Au4CuAl (Cmmm) by optB86b-vdW (remark: doubtful: it includes the strain energy of another functional's geometry) => formation energy from the elements -0.2 eV per atom